Calculated properties

When rhombohedral K3Se8Tb3Th (R-3m, rhombohedral) is calculated with r²SCAN+rVV10, the electron mass (in the ab plane) is 0.66 m_e and the electron mass (along c) is 0.86 m_e.
We ran r²SCAN+U on triclinic CuMn2O8P2 (P-1, triclinic) and found that its electrons per atom (filled shells, O 2p) is 5.1 and its band centre from the valence band top (filled shells, O 2p) is -4.34 eV.
When tetragonal AuBi4Pd5 (I4, tetragonal) is calculated with r²SCAN, the states at Fermi level with spin-orbit coupling is 0.40 per eV per atom.
We ran r²SCAN on monoclinic K3NpO4 (P2/c, monoclinic) and found that its energy above hull is 0.0 meV/atom, its cohesive energy is 4.75 eV/atom, its density is 4.87 g/cm³ and its formation energy with spin-orbit coupling is -2.489 eV/atom.
We ran r²SCAN on tetragonal HfNi2Sb2Sc (I-42d, tetragonal) and found that its field gradient Vzz (Sb) is -1.35 ×10²¹ V/m², its field gradient's asymmetry (Sb) is 0.66, its quadrupole coupling size (Sb) is 17.7 MHz and its highest NQR line (Sb) is 4.95 MHz.
We ran r²SCAN on Sr2PtAgZn6 (C2/m) and found that its plasma frequency is 4.02 eV, its rms Fermi velocity is 5.17 ×10⁵ m/s, its resistivity times mean free path is 16.7 ×10⁻¹⁶ Ω m², its lowest plasma frequency is 3.32 eV, its highest plasma frequency is 4.60 eV and its resistivity times mean free path along best axis is 13.1 ×10⁻¹⁶ Ω m².
When cubic C3NZr4 (Pm-3m, cubic) is calculated with r²SCAN, the bulk modulus is 241 GPa.
When orthorhombic ordered Ta0.5Nb0.5Pt (Cmmm, orthorhombic) is calculated with r²SCAN, the reflectance (450 nm) is 56 %, the reflectance (550 nm) is 61 %, the reflectance (633 nm) is 63 % and the reflectance (650 nm) is 63 %.
When hexagonal AuCu3 (P63/mmc, hexagonal) is calculated with r²SCAN, the states at the Fermi level is 0.31 per eV per atom.
When tetragonal OOsPPr (P4/nmm, tetragonal) is calculated with r²SCAN (remark: metallic, and in good metals electrons carry most of the heat), the bulk over shear modulus is 2.18, the longitudinal sound speed is 4.66 km/s, the transverse sound speed is 2.49 km/s, the mean sound speed is 2.78 km/s, the Debye temperature is 321 K and the minimum lattice thermal conductivity is 0.81 W/(m K).
When orthorhombic NiPd6Zn5 (Cmmm, orthorhombic) is calculated with r²SCAN, the states at the Fermi level per eV per atom of its element (Ni 3d) is 1.28, the states at the Fermi level per eV per atom of its element (Pd 4d) is 0.14 and the states at the Fermi level per eV per atom of its element (Zn 3d) is 0.007.
When orthorhombic Ba2Ga3Si (Fmmm, orthorhombic) is calculated with r²SCAN (remark: metallic, and in good metals electrons carry most of the heat), the bulk over shear modulus is 1.20, the longitudinal sound speed is 4.42 km/s, the transverse sound speed is 2.77 km/s, the mean sound speed is 3.05 km/s, the Debye temperature is 300 K and the minimum lattice thermal conductivity is 0.60 W/(m K).
When trigonal BiF6HgK (P-31c, trigonal) is calculated with r²SCAN, the mean Bader basin volume (K) is 20.8 Å³, the mean Bader basin volume (Bi) is 18.4 Å³, the mean Bader basin volume (Hg) is 19.6 Å³ and the mean Bader basin volume (F) is 18.2 Å³.
When monoclinic Cr7Se8 (C2/m, monoclinic) is calculated with r²SCAN, the magnetic moment is 1.7 μB/atom.
We ran r²SCAN on triclinic NiP2Si3 (P1, triclinic) and found that its nearest neighbours (Si–P) is 2.24 Å and its nearest neighbours (Ni–Si) is 2.25 Å.
We ran r²SCAN+U+rVV10 on monoclinic Cl6CuOs (C2/m, monoclinic) and found that its nearest neighbours (Os–Cl) is 2.27 Å and its nearest neighbours (Cu–Cl) is 2.28 Å.
When orthorhombic Al4NiSr (Cmcm, orthorhombic) is calculated with r²SCAN, the interband ε2 (0.5 eV) is 63, the interband ε2 (0.75 eV) is 53, the interband ε2 (1 eV) is 41, the interband ε2 (1.25 eV) is 32, the interband ε2 (1.5 eV) is 24 and the interband ε2 (2 eV) is 21.
When triclinic C12H12BN8Tl (P-1, triclinic) is calculated with r²SCAN+SOC, the valence spin splitting is 0.00 meV, the valence spin splitting coefficient α is 0.00 eV Å, the conduction spin splitting is 0.00 meV and the conduction spin splitting coefficient α is 0.00 eV Å.
We ran r²SCAN shifted to the HSE06 gap on Li2PbMg3O6 (C2/m) and found that its refractive index at 589 nm (along b) is 1.92, its refractive index at 589 nm (nearly perpendicular to the bc plane) is 1.93 and its refractive index at 589 nm (at 7° from c) is 1.98.
We ran r²SCAN on monoclinic Mg2PdSi2 (C2/m, monoclinic) and found that its mean Bader charge (Mg) is 1.61 e, its mean Bader charge (Pd) is -1.48 e and its mean Bader charge (Si) is -0.87 e.
We ran r²SCAN+rVV10 on K3CeDy3S8 (R-3m) and found that its volume is 27 Å³/atom.
We ran r²SCAN on cubic AgInNi4 (F-43m, cubic) and found that its formation energy is 0.1 eV/atom.
We ran r²SCAN on Tl2UOs3O12 (R-3m) and found that its volume is 15 Å³/atom.
When FrCuH4 (C2/m) is calculated with r²SCAN, the hole mass (along b) is 1.6 m_e, the hole mass (along c) is 3.1 m_e and the hole mass (normal to the bc plane) is 5.5 m_e.
We ran r²SCAN on MgNi9Sb2 (P4/mmm) and found that its net spin moment (with spin-orbit coupling) is 0.95 μB per formula unit.
When tetragonal As2CaRu (P4/nmm, tetragonal) is calculated with r²SCAN, the reflectance (450 nm) is 42 %, the reflectance (550 nm) is 56 %, the reflectance (633 nm) is 55 % and the reflectance (650 nm) is 55 %.
When triclinic C13H12CrO5 (P-1, triclinic) is calculated with r²SCAN+rVV10 shifted to the HSE06 gap, the refractive index at long wavelengths is 1.83, the electronic permittivity is 3.36, the refractive index at 589 nm is 1.89, the birefringence at long wavelengths is 0.092, the birefringence at 589 nm is 0.132 and the Abbe number is 19.
When tetragonal CuHf2Rh (P4/mmm, tetragonal) is calculated with r²SCAN, the absorption of a small sphere in water (400 to 700 nm) is 21 μm²/μm³ and the absorption of a small sphere in water (700 to 1350 nm) is 5.7 μm²/μm³.
We ran HSE on monoclinic Co3F8Rb2 (C2/m, monoclinic) and found that its calculated band gap is 4.8 eV.
We ran r²SCAN+U on monoclinic Ba2F6OV (Cc, monoclinic) and found that its electron effective mass is 3.40 m_e.
When tetragonal AgIn5Se4Te4 (P-42m, tetragonal) is calculated with r²SCAN+rVV10, the elastic constant (C11) is 45.6 GPa, the elastic constant (C12) is 29.0 GPa, the elastic constant (C13) is 24.0 GPa, the elastic constant (C33) is 37.6 GPa, the elastic constant (C44) is 18.4 GPa and the elastic constant (C66) is 23.7 GPa.
When trigonal ordered ScPt2Ga0.5Al0.5 (P-3m1, trigonal) is calculated with r²SCAN, the resistivity times mean free path along worst axis is 17.8 ×10⁻¹⁶ Ω m².